Computed values

When the PtNiGe(100) surface [Pmmn] (4.2 Å film) is calculated with DFT (PBEsol), the surface energy is 1.6 J/m².

When the ordered PbS0.5Se0.5(11-20) surface [R-3m] (8.6 Å film) is calculated with DFT (PBE), the surface energy is 0.2 J/m².

When the chalcopyrite AISe(110) surface (4.4 Å film) is calculated with DFT-LDA, the surface energy is 0.4 J/m².

We ran DFT (PBEsol) on the zinc orthogermanate(110) surface [I-42d] (5.0 Å film) and found that its surface energy is 0.8 J/m².

We ran MEAM (force field) on the NiPt(100) surface [C2/m] (4.4 Å film) and found that its surface energy is 1.7 J/m².

We ran DFT (r2SCAN) on the Pt2Ga3(0001) surface [P-3m1] (10.5 Å film) and found that its surface energy is 1.2 J/m².

When the β-trisilicon tetranitride(0001) surface (5.8 Å film) is calculated with DFT-LDA (remark: doubtful: it includes the strain energy of another functional's geometry), the surface energy is 3.1 J/m². Experimentally, Si3N4 (phase not stated) has a mean surface energy of 1.8 J/m² (clean powder).

When the TiPtSi2(100) surface [Pmn21] (4.0 Å film) is calculated with DFT (PBEsol), the surface energy is 1.4 J/m².

When the (10-10) surface of Hg3Zn2CdS3Se3 [P31m] (18.5 Å film) is calculated with MACE-MPA-0 (machine-learned potential), the surface energy is 0.2 J/m².

We ran PET-OMat-S (machine-learned potential) on the ordered Cd0.75Hg0.25Te(010) surface [Cm] (9.2 Å film) and found that its surface energy is 0.1 J/m².

When the FeNiB(010) surface [Ima2] (10.0 Å film) is calculated with DFT (PBEsol), the surface energy is 3.2 J/m².

We ran SevenNet-0+D3(BJ) (machine-learned potential) on the (11-20) surface of GaAlO3 [R3c] (9.8 Å film) and found that its surface energy is 1.9 J/m².

When the WTiO4(100) surface [Pmn21] (7.1 Å film) is calculated with MACE-MPA-0 (machine-learned potential), the surface energy is 1.2 J/m².

When the omega-phase zirconium(0001) surface (5.2 Å film) is calculated with ADP (force field), the surface energy is 1.3 J/m². In the lab, Zr (α (hcp), P63/mmc) shows a mean surface energy of 1.9 J/m².

When the (100) surface of Ni2InSb [Pmn21] (5.7 Å film) is calculated with AM05, the surface energy is 1.4 J/m².

We ran PET-MAD-S 1.6 (machine-learned potential) on the (110) surface of RuIrZnSn [P4mm] (6.6 Å film) and found that its surface energy is 1.5 J/m².